DFT results

Experiment gives Al (fcc, Fm-3m) at ambient pressure a density of 2.7 g/cm³. With PBE, we obtain for Al (space group Ia-3) (at a pressure of 2.5 GPa) a unit-cell edge length a of 7.115 angstrom, a mass density of 1.990 g/cm3, a mean nearest-neighbor separation of 2.515 angstrom and a mean distance between the aluminum site and the 4 closest atoms of 2.656 angstrom.